First-principles data

r2SCAN+SOC run on Au in Fm-3m, +1.5% uniaxial strain along [001] finished: ρλ perpendicular to the c-axis = 8.511 10⁻¹⁶ Ω m², ρλ along the c-axis = 8.447 10⁻¹⁶ Ω m²
GGA-PBEsol run on LaRuCoB2 in I-4m2 finished: ρλ perpendicular to the c-axis = 24.77 10⁻¹⁶ Ω m², ρλ along the c-axis = 27.65 10⁻¹⁶ Ω m², VRH Poisson's ratio = 0.276, polycrystalline longitudinal elastic wave velocity vl = 5.470 km s⁻¹, transverse elastic wave velocity in the polycrystal = 3.041 km s⁻¹, elastic Debye temperature θD = 416.9 K
GGA-PBEsol run on NiCu2Zn in P4/mmm finished: ρλ perpendicular to the c-axis = 9.445 10⁻¹⁶ Ω m², ρλ along the c-axis = 18.76 10⁻¹⁶ Ω m²
r²SCAN run on ordered Cd0.5Zn0.5Au in P4/mmm finished: ρλ perpendicular to the c-axis = 9.029 10⁻¹⁶ Ω m², ρλ along the c-axis = 9.047 10⁻¹⁶ Ω m²